Calculated properties

stishovite (SiO2) (P42/mnm), (100) surface, 18.9-Å-thick slab / BKS (force field) / surface energy 3.0 J/m2; vs measured: SiO2 (phase not stated): mean surface energy = 0.2577 J/m² (powder, filler surface in air, sum of dispersion and polar components, gravimetric wetting measurement)
BaS2 (C2/c), (010) surface, 9.6 Å film / PBE / surface energy 0.5 J/m2
(001) monoclinic ScBN2 surface (C2/m), 9.8-Å-thick slab / PBE / surface energy 0.5 J/m2
(10-10) trigonal In6AsP2Sb3 surface (P31m), 20.1-Å-thick slab / r²SCAN+D4 (remark: doubtful: it includes the strain energy of another functional's geometry) / surface energy 0.5 J/m2
(100) orthorhombic ZrTiSi2 surface (Pmn21), 3.7-Å-thick slab / LDA (remark: doubtful: it includes the strain energy of another functional's geometry) / surface energy 2.2 J/m2
(010) monoclinic HfZrO4 surface (P21/m), 3.6-Å-thick slab / PBEsol / surface energy 1.0 J/m2
(001) rock-salt PbTe surface (Fm-3m), 9.7-Å-thick slab / LDA / surface energy 0.3 J/m2
(110) tetragonal RuCo3Al4 surface (P4/mmm), 10.1-Å-thick slab / PBE (remark: doubtful: it includes the strain energy of another functional's geometry) / surface energy 2.2 J/m2
Ga2Al3Sb5 (Imm2), (100) surface, 6.5 Å film / PBEsol / surface energy 0.6 J/m2
(010) orthorhombic CoNiB surface (Ima2), 9.9-Å-thick slab / LDA (remark: doubtful: it includes the strain energy of another functional's geometry) / surface energy 3.7 J/m2
(100) monoclinic Na5Cl3Br2 surface (C2/m), 13.6-Å-thick slab / PBEsol / surface energy 0.2 J/m2
(11-20) hexagonal KSn2AsBr2 surface (P-6m2), 4.2-Å-thick slab / PBEsol / surface energy 0.2 J/m2
(11-20) C40 TaSi2 surface (P6222), 8.7-Å-thick slab / PBEsol / surface energy 2.3 J/m2
ZnO (F-43m), (110) surface, 6.4 Å film / MACE-MPA-0 (machine-learned potential) / surface energy 0.9 J/m2
(100) monoclinic CoNiCu surface (C2/m), 6.1-Å-thick slab / PBEsol / surface energy 2.6 J/m2
(100) monoclinic Au3CuSn4 surface (C2/m), 5.4-Å-thick slab / LDA (remark: doubtful: it includes the strain energy of another functional's geometry) / surface energy 1.3 J/m2
(10-10) trigonal Ni2In3 surface (P-3m1), 3.8-Å-thick slab / PBE (remark: doubtful: it includes the strain energy of another functional's geometry) / surface energy 1.1 J/m2
rock-salt TiN (Fm-3m), (001) surface, 12.6 Å film / PBE (remark: doubtful: it includes the strain energy of another functional's geometry) / surface energy 1.1 J/m2
(010) MnP-type NiGe surface, 7.0-Å-thick slab / r²SCAN (remark: doubtful: it includes the strain energy of another functional's geometry) / surface energy 1.6 J/m2
(001) monoclinic CoNiSi2 surface (P21), 8.8-Å-thick slab / PBEsol / surface energy 1.5 J/m2
(10-10) trigonal Ag2F surface (P-3m1), 7.5-Å-thick slab / PBE (remark: doubtful: it includes the strain energy of another functional's geometry) / surface energy 0.5 J/m2
(10-11) hexagonal TiCo6Ge6 surface (P6/mmm), 11.4-Å-thick slab / PET-OMat-S (machine-learned potential) / surface energy 1.5 J/m2
(001) monoclinic LuGaO3 surface (C2/m), 11.9-Å-thick slab / r²SCAN / surface energy 1.8 J/m2
orthorhombic CsPbBr3 (Pnma), (010) surface, 4.5 Å film / PBEsol / surface energy 0.1 J/m2